DFT results

boron outdiffusion at the copper (110) surface, θ_B = 1.8 nm⁻², IS: lowest subsurface minimum at depth ≤ 2.15 Å, FS: lowest on-surface minimum
functional: rev-vdW-DF2 + harmonic transition-state theory
remark: not checked against measurements; a host atom moved far off its site; the saddle leads to a state with a displaced host atom
decadic logarithm of the 200 °C rate coefficient in s⁻¹: 10.4
decadic logarithm of the 300 °C rate coefficient in s⁻¹: 10.9
decadic logarithm of the 400 °C rate coefficient in s⁻¹: 11.2

glassy SrTiO3, reaction Sr-O + H2 → Sr-H + H-O of one molecule with one Sr-O bond, for one 2.55 Å bond chosen for a low-energy transition state, attacked Sr bonded to 8 O, leaving O bonded to 2 Ti and 2 Sr at 99°, 118° and 155° to that bond
functional: transition-state theory on r2SCAN+rVV10
remark: not checked against measurements; a learned potential made the glass; other bonds change too; may be several orders of magnitude too high; the search is unsure in glasses with a metal; reducing the cations instead may be far more favourable; the attacked bond doesn't fully break; no tunnelling or back reaction
decadic logarithm of the rate coefficient in s⁻¹ for a molecule in the site neighbouring the bond at 25 °C: 11.7
reaction rate per bond at 25 °C in equilibrium with a gas reservoir at 1 bar (log10 of the value in s⁻¹): -1.7

inward diffusion of Cl at the Mo(111) surface, 1.9 Cl atoms/nm², from its most stable site on the surface to that 2.15 to 4.3 Å deep
functional: RPBE + harmonic transition-state theory on rescaled rev-vdW-DF2 geometries and vibrations
remark: not checked against measurements; the saddle leads to a state with a displaced host atom
decadic logarithm of the 200 °C rate coefficient in s⁻¹: -80.2
decadic logarithm of the 300 °C rate coefficient in s⁻¹: -64.2
decadic logarithm of the 400 °C rate coefficient in s⁻¹: -53.0

porous OSG low-k dielectric (SiCOH) with Si:CH3 = 3:2 (represented by Si27C18O45H54), reaction Si-CH3 + CH3OH → Si-OCH3 + CH4 of one molecule with one Si-CH3 bond, scission of one 1.85 Å bond chosen for its low-energy product, with 3 O and 1 C around the attacked silicon and 3 H and 1 Si around the leaving carbon, whose other bonds lie 111°, 111° and 112° from it
functional: transition-state theory on r2SCAN+rVV10
remark: not checked against measurements; the glass is a bond-switching model; may be several orders of magnitude too high; no tunnelling or back reaction
decadic logarithm of the rate coefficient in s⁻¹ for a molecule in the site neighbouring the bond at 25 °C: -24.4
reaction rate per bond at 25 °C in equilibrium with a gas reservoir at 1 bar (log10 of the value in s⁻¹): -25.2